{"formula": "IrLaH6", "sg": "R-3m, No. 166", "case": "+2.4% biaxial strain parallel to (11-20)", "xc": "DFT-HSE06", "calculated smallest direct gap [eV]": 3.979}
{"formula": "InSc5N6", "sg": "P-3m1, No. 164", "xc": "MN15-L", "calculated smallest direct gap [eV]": 1.820}
{"formula": "gamma-nitrate of potash", "case": "+1% biaxial strain parallel to (10-10)", "xc": "WC", "calculated smallest direct gap [eV]": 3.048}
{"formula": "Li2ZnSiTe4", "sg": "I-42m", "xc": "r2SCANh", "calculated smallest direct gap [eV]": 1.888}